{"compound": "Mn₃Bi", "space_group": "Cmcm", "method": "MACE-MPA-0 (machine-learned potential)", "compression modulus [GPa]": 47}
{"compound": "Li₂MgCl₂Br₂", "space_group": "Cmmm", "method": "GGA-PBEsol", "compression modulus [GPa]": 25}
{"compound": "Hg₂SiSe₄", "space_group": "I4̄2m", "method": "SG4", "compression modulus [GPa]": 29}
{"compound": "Al3Te2Se2", "space_group": "C2/m", "system": "on the lattice of Sc3Te2Se2", "method": "PET-OMat-S (machine-learned potential)", "compression modulus [GPa]": 30}
{"compound": "Ga₄SiC₄", "space_group": "P6₃mc", "method": "GGA-PBEsol", "compression modulus [GPa]": 159}
{"compound": "ordered W₀.₅Mo₀.₅S₂", "space_group": "P6̄m2", "method": "GFN1-xTB (tight binding)", "remark": "doubtful: it relaxed to a cell whose proportions differ from the given one's by over 8%", "compression modulus [GPa]": 59}
{"compound": "ZrTiSn₂S₈", "space_group": "C2/m", "method": "PET-OMAD-S (machine-learned potential)", "compression modulus [GPa]": 39}
{"compound": "Co₂PtPdSi₂", "space_group": "P4̄m2", "method": "PET-OMat-S (machine-learned potential)", "compression modulus [GPa]": 178}
{"compound": "SrCd2Sb2", "space_group": "P-3m1", "method": "GGA-PBEsol", "compression modulus [GPa]": 43}
{"compound": "Ti₂SiSbTe₂", "space_group": "P4̄m2", "method": "rVV10", "compression modulus [GPa]": 79}
{"compound": "Ca2Ir4GaSi3", "space_group": "P-4m2", "method": "r2SCAN meta-GGA", "compression modulus [GPa]": 163}
{"compound": "HgInPSe", "space_group": "R3m", "method": "GGA-PBEsol", "compression modulus [GPa]": 59}